Relaxed structures from a DFT study of acetylacetone (enol) adsorbed on bare Cu(110)

They can include metastable forms and reference structures, such as a clean host or a free molecule. Learned potentials proposed many of the starting structures, and made any amorphous part.

A slab (C5Cu72H8O2), relaxed in r2SCAN+rVV10 with the first 24 atoms held:
87
Lattice="10.07 0 0 0 10.6809 0 0 0 27" pbc="T T F"
Cu 1.259 1.78 5
Cu 3.776 1.78 5
Cu 6.294 1.78 5
Cu 8.811 1.78 5
Cu 1.259 5.34 5
Cu 3.776 5.34 5
Cu 6.294 5.34 5
Cu 8.811 5.34 5
Cu 1.259 8.901 5
Cu 3.776 8.901 5
Cu 6.294 8.901 5
Cu 8.811 8.901 5
Cu 0 0 6.259
Cu 2.518 0 6.259
Cu 5.035 0 6.259
Cu 7.553 0 6.259
Cu 0 3.56 6.259
Cu 2.518 3.56 6.259
Cu 5.035 3.56 6.259
Cu 7.553 3.56 6.259
Cu 0 7.121 6.259
Cu 2.518 7.121 6.259
Cu 5.035 7.121 6.259
Cu 7.553 7.121 6.259
Cu 1.264 1.775 7.504
Cu 3.777 1.769 7.503
Cu 6.295 1.776 7.502
Cu 8.814 1.78 7.509
Cu 1.262 5.339 7.508
Cu 3.778 5.34 7.503
Cu 6.295 5.341 7.505
Cu 8.814 5.34 7.506
Cu 1.264 8.905 7.505
Cu 3.778 8.911 7.501
Cu 6.293 8.906 7.505
Cu 8.814 8.899 7.509
Cu 5.038 3.557 8.746
Cu 2.525 7.123 8.748
Cu 5.037 7.124 8.749
Cu 0.005 10.679 8.749
Cu 5.042 0.001 8.803
Cu 7.558 -0.001 8.755
Cu 0.007 3.559 8.751
Cu 2.521 3.556 8.76
Cu 7.559 3.564 8.752
Cu 0.004 7.114 8.754
Cu 7.554 7.121 8.754
Cu 2.519 10.677 8.811
Cu 3.776 1.773 10.047
Cu 6.311 1.79 10.046
Cu 1.266 1.775 10.059
Cu 8.82 1.793 10.056
Cu 1.266 5.337 10.061
Cu 3.783 5.337 10.05
Cu 6.308 5.34 10.052
Cu 8.819 5.344 10.059
Cu 1.258 8.887 10.052
Cu 3.784 8.914 10.058
Cu 6.3 8.903 10.06
Cu 8.813 8.883 10.058
Cu 7.584 0.003 11.182
Cu 0.009 3.571 11.187
Cu 2.535 3.564 11.199
Cu 5.054 3.568 11.169
Cu 7.566 3.566 11.199
Cu 0.008 7.115 11.202
Cu 2.523 7.113 11.175
Cu 5.043 7.105 11.172
Cu 7.558 7.116 11.198
Cu 10.047 10.669 11.164
Cu 5.087 0.033 11.26
Cu 2.473 10.65 11.297
O 4.919 0.321 13.295
H 4.028 1.708 13.449
H 0.58 2.447 13.396
H 5.331 8.466 13.386
C 3.999 10.131 13.486
C 2.614 10.518 13.499
H 3.61 8.014 13.597
C 2.25 1.171 13.684
O 3.145 2.142 13.653
H 1.867 9.759 13.694
H 0.159 0.802 13.93
C 4.384 8.739 13.859
C 0.882 1.609 14.038
H 4.529 8.707 14.945
H 0.88 1.974 15.07

A slab (C5Cu72H8O2), relaxed in r2SCAN+rVV10 with the first 24 atoms held:
87
Lattice="10.07 0 0 0 10.6809 0 0 0 27" pbc="T T F"
Cu 1.259 1.78 5
Cu 3.776 1.78 5
Cu 6.294 1.78 5
Cu 8.811 1.78 5
Cu 1.259 5.34 5
Cu 3.776 5.34 5
Cu 6.294 5.34 5
Cu 8.811 5.34 5
Cu 1.259 8.901 5
Cu 3.776 8.901 5
Cu 6.294 8.901 5
Cu 8.811 8.901 5
Cu 0 0 6.259
Cu 2.518 0 6.259
Cu 5.035 0 6.259
Cu 7.553 0 6.259
Cu 0 3.56 6.259
Cu 2.518 3.56 6.259
Cu 5.035 3.56 6.259
Cu 7.553 3.56 6.259
Cu 0 7.121 6.259
Cu 2.518 7.121 6.259
Cu 5.035 7.121 6.259
Cu 7.553 7.121 6.259
Cu 1.258 1.785 7.504
Cu 3.78 1.779 7.508
Cu 6.292 1.78 7.503
Cu 8.81 1.786 7.506
Cu 1.261 5.337 7.511
Cu 3.78 5.341 7.504
Cu 6.293 5.347 7.504
Cu 8.808 5.342 7.509
Cu 1.259 8.899 7.505
Cu 3.781 8.901 7.496
Cu 6.288 8.896 7.494
Cu 8.811 8.898 7.5
Cu 0.003 0.01 8.747
Cu 2.519 0.006 8.746
Cu 7.552 0.006 8.738
Cu 2.52 7.114 8.747
Cu 5.032 0.007 8.8
Cu 2.521 3.551 8.756
Cu 5.04 3.56 8.754
Cu 7.546 3.566 8.755
Cu 10.066 3.568 8.756
Cu 0 7.113 8.753
Cu 5.029 7.113 8.812
Cu 7.554 7.117 8.783
Cu 8.822 1.793 10.048
Cu 1.256 8.906 10.042
Cu 3.774 8.898 10.024
Cu 6.292 8.907 10.001
Cu 8.825 8.904 10.033
Cu 1.26 1.794 10.057
Cu 3.788 1.765 10.078
Cu 6.292 1.771 10.06
Cu 1.25 5.326 10.064
Cu 3.766 5.325 10.052
Cu 8.801 5.347 10.076
Cu 6.29 5.354 10.069
Cu 7.595 0.01 11.147
Cu 0.007 0.007 11.188
Cu 2.502 0.007 11.16
Cu 7.552 3.545 11.183
Cu 2.52 3.555 11.202
Cu 5.034 3.554 11.182
Cu 10.066 3.562 11.208
Cu 0.003 7.126 11.185
Cu 2.487 7.117 11.159
Cu 7.554 7.168 11.232
Cu 4.992 7.084 11.32
Cu 5.073 10.66 11.292
H 6.64 8.786 13.168
O 5.267 9.803 13.155
C 5.943 7.018 13.302
O 7.021 7.868 13.282
H 2.728 10.313 13.323
H 7.198 5.281 13.364
C 4.634 7.547 13.407
C 4.365 8.944 13.451
H 5.474 4.957 13.624
H 3.853 6.862 13.72
C 6.283 5.662 13.82
H 2.256 8.669 13.843
C 3.033 9.431 13.911
H 6.442 5.732 14.903
H 3.119 9.771 14.948

A slab (C5Cu72H8O2), relaxed in r2SCAN+rVV10 with the first 24 atoms held:
87
Lattice="10.07 0 0 0 10.6809 0 0 0 27" pbc="T T F"
Cu 1.259 1.78 5
Cu 3.776 1.78 5
Cu 6.294 1.78 5
Cu 8.811 1.78 5
Cu 1.259 5.34 5
Cu 3.776 5.34 5
Cu 6.294 5.34 5
Cu 8.811 5.34 5
Cu 1.259 8.901 5
Cu 3.776 8.901 5
Cu 6.294 8.901 5
Cu 8.811 8.901 5
Cu 0 0 6.259
Cu 2.518 0 6.259
Cu 5.035 0 6.259
Cu 7.553 0 6.259
Cu 0 3.56 6.259
Cu 2.518 3.56 6.259
Cu 5.035 3.56 6.259
Cu 7.553 3.56 6.259
Cu 0 7.121 6.259
Cu 2.518 7.121 6.259
Cu 5.035 7.121 6.259
Cu 7.553 7.121 6.259
Cu 1.26 1.781 7.506
Cu 3.778 1.781 7.507
Cu 6.295 1.78 7.503
Cu 8.811 1.779 7.507
Cu 1.259 5.34 7.509
Cu 3.78 5.346 7.506
Cu 8.809 5.345 7.505
Cu 6.295 5.352 7.501
Cu 1.259 8.9 7.509
Cu 3.778 8.896 7.504
Cu 6.295 8.89 7.502
Cu 8.809 8.896 7.502
Cu 0 0.001 8.75
Cu 5.039 3.567 8.75
Cu 7.55 3.564 8.747
Cu 0 7.119 8.748
Cu 5.037 10.678 8.747
Cu 2.518 0.003 8.753
Cu 0.001 3.555 8.754
Cu 2.521 3.562 8.755
Cu 2.518 7.12 8.755
Cu 5.034 7.122 8.806
Cu 7.557 7.118 8.81
Cu 7.554 10.678 8.757
Cu 6.293 1.78 10.048
Cu 6.301 8.893 10.047
Cu 1.26 1.785 10.059
Cu 3.77 1.782 10.053
Cu 8.812 1.779 10.059
Cu 1.266 5.324 10.058
Cu 3.78 5.345 10.063
Cu 8.82 5.329 10.054
Cu 6.298 5.357 10.059
Cu 1.26 8.914 10.057
Cu 3.769 8.907 10.052
Cu 8.814 8.901 10.053
Cu -0.001 0.012 11.185
Cu 2.513 0.007 11.199
Cu 5.024 0.009 11.17
Cu 7.541 0.008 11.192
Cu 5.034 3.548 11.172
Cu 0.001 3.556 11.202
Cu 2.522 3.559 11.2
Cu 7.557 3.552 11.173
Cu 0.037 7.113 11.163
Cu 2.5 7.123 11.185
Cu 5 7.149 11.27
Cu 7.617 7.101 11.293
O 5.255 7.38 13.301
H 5.045 4.81 13.359
H 9.424 9.802 13.374
C 6.237 6.577 13.486
C 7.588 7.065 13.51
H 6.04 8.823 13.454
H 6.793 4.498 13.609
H 8.389 6.364 13.71
C 7.851 8.422 13.7
O 6.889 9.323 13.659
C 5.958 5.159 13.852
H 9.963 8.206 13.951
C 9.183 8.961 14.042
H 5.788 5.117 14.934
H 9.162 9.359 15.061

A slab (C5Cu72H8O2), relaxed in rev-vdW-DF2 with the first 24 atoms held:
87
Lattice="10.204 0 0 0 10.8229 0 0 0 27.3591" pbc="T T F"
Cu 1.276 1.804 5.066
Cu 3.826 1.804 5.066
Cu 6.378 1.804 5.066
Cu 8.928 1.804 5.066
Cu 1.276 5.411 5.066
Cu 3.826 5.411 5.066
Cu 6.378 5.411 5.066
Cu 8.928 5.411 5.066
Cu 1.276 9.019 5.066
Cu 3.826 9.019 5.066
Cu 6.378 9.019 5.066
Cu 8.928 9.019 5.066
Cu 0 0 6.342
Cu 2.551 0 6.342
Cu 5.102 0 6.342
Cu 7.653 0 6.342
Cu 0 3.607 6.342
Cu 2.551 3.607 6.342
Cu 5.102 3.607 6.342
Cu 7.653 3.607 6.342
Cu 0 7.216 6.342
Cu 2.551 7.216 6.342
Cu 5.102 7.216 6.342
Cu 7.653 7.216 6.342
Cu 1.276 1.809 7.605
Cu 3.83 1.802 7.611
Cu 6.374 1.802 7.608
Cu 8.927 1.808 7.606
Cu 1.277 5.407 7.611
Cu 3.831 5.412 7.608
Cu 6.374 5.416 7.608
Cu 8.925 5.411 7.61
Cu 1.275 9.017 7.607
Cu 3.832 9.018 7.601
Cu 6.37 9.016 7.6
Cu 8.928 9.018 7.602
Cu 0.003 0.01 8.862
Cu 2.552 0.005 8.856
Cu 5.099 0.004 8.918
Cu 7.652 0.004 8.854
Cu 2.556 3.6 8.871
Cu 5.106 3.606 8.871
Cu 7.645 3.61 8.87
Cu 10.199 3.612 8.869
Cu 0 7.207 8.866
Cu 2.552 7.209 8.857
Cu 5.097 7.209 8.93
Cu 7.652 7.213 8.877
Cu 1.274 1.82 10.185
Cu 3.84 1.79 10.211
Cu 6.372 1.79 10.201
Cu 8.935 1.815 10.181
Cu 1.266 5.393 10.192
Cu 3.821 5.4 10.192
Cu 6.372 5.426 10.21
Cu 8.921 5.41 10.203
Cu 1.27 9.024 10.177
Cu 3.821 9.018 10.166
Cu 6.373 9.021 10.154
Cu 8.944 9.027 10.168
Cu 0.004 0.011 11.339
Cu 2.531 0.014 11.3
Cu 7.69 0.006 11.302
Cu 5.102 3.603 11.339
Cu 7.649 3.594 11.335
Cu 0.003 7.216 11.336
Cu 2.516 7.206 11.299
Cu 7.671 7.252 11.331
Cu 2.554 3.602 11.353
Cu 10.199 3.607 11.358
Cu 5.128 10.796 11.449
Cu 5.058 7.197 11.464
O 5.286 9.897 13.398
H 6.667 8.976 13.457
H 2.7 10.277 13.482
H 7.445 5.506 13.639
O 7.108 8.073 13.624
C 6.101 7.18 13.689
C 4.76 7.605 13.651
C 4.414 8.999 13.675
H 5.728 5.077 13.904
H 3.998 6.873 13.926
H 2.306 8.608 14.024
C 6.51 5.816 14.126
C 3.043 9.419 14.097
H 3.087 9.779 15.139
H 6.685 5.836 15.217

A slab (C5Cu72H8O2), relaxed in vdW-DF2 with the first 24 atoms held:
87
Lattice="10.6168 0 0 0 11.2608 0 0 0 28.4661" pbc="T T F"
Cu 1.327 1.877 5.271
Cu 3.981 1.877 5.271
Cu 6.636 1.877 5.271
Cu 9.289 1.877 5.271
Cu 1.327 5.63 5.271
Cu 3.981 5.63 5.271
Cu 6.636 5.63 5.271
Cu 9.289 5.63 5.271
Cu 1.327 9.384 5.271
Cu 3.981 9.384 5.271
Cu 6.636 9.384 5.271
Cu 9.289 9.384 5.271
Cu 0 0 6.599
Cu 2.655 0 6.599
Cu 5.308 0 6.599
Cu 7.963 0 6.599
Cu 0 3.753 6.599
Cu 2.655 3.753 6.599
Cu 5.308 3.753 6.599
Cu 7.963 3.753 6.599
Cu 0 7.508 6.599
Cu 2.655 7.508 6.599
Cu 5.308 7.508 6.599
Cu 7.963 7.508 6.599
Cu 1.326 1.879 7.922
Cu 3.987 1.872 7.927
Cu 6.63 1.873 7.926
Cu 9.29 1.879 7.923
Cu 1.328 5.629 7.925
Cu 3.981 5.627 7.924
Cu 6.636 5.627 7.924
Cu 9.288 5.63 7.925
Cu 1.327 9.382 7.925
Cu 3.985 9.392 7.923
Cu 6.631 9.391 7.919
Cu 9.29 9.382 7.923
Cu 0.001 0.001 9.216
Cu 2.653 0.003 9.206
Cu 7.961 0.003 9.207
Cu 2.657 3.747 9.222
Cu 5.309 3.749 9.224
Cu 7.959 3.751 9.222
Cu 10.615 3.76 9.221
Cu 0 7.501 9.221
Cu 2.655 7.505 9.217
Cu 5.308 7.506 9.207
Cu 7.96 7.505 9.223
Cu 5.308 0.004 9.296
Cu 1.321 1.894 10.617
Cu 3.992 1.864 10.646
Cu 6.629 1.867 10.641
Cu 9.297 1.897 10.615
Cu 1.326 5.623 10.629
Cu 3.973 5.613 10.62
Cu 6.636 5.623 10.63
Cu 9.286 5.628 10.634
Cu 1.321 9.371 10.622
Cu 3.978 9.395 10.617
Cu 6.635 9.391 10.606
Cu 9.296 9.372 10.617
Cu 2.614 0.008 11.737
Cu 8.013 0.011 11.739
Cu 5.283 7.492 11.745
Cu 0.001 0.003 11.781
Cu 2.655 3.745 11.795
Cu 7.958 3.75 11.795
Cu -0.001 3.76 11.799
Cu 5.309 3.753 11.797
Cu 0.003 7.499 11.792
Cu 2.652 7.501 11.781
Cu 7.957 7.508 11.78
Cu 5.316 11.253 11.914
O 5.56 10.612 14.029
H 6.961 9.551 14.132
H 2.737 10.38 14.112
O 7.304 8.674 14.469
H 6.846 6.049 14.755
C 4.729 9.961 14.753
C 3.359 10.543 15.005
C 6.291 8.071 15.118
H 3.432 0.36 15.154
C 5.06 8.672 15.288
C 6.638 6.7 15.612
H 4.307 8.137 15.85
H 2.859 10.076 15.854
H 5.824 6.27 16.194
H 7.546 6.736 16.218
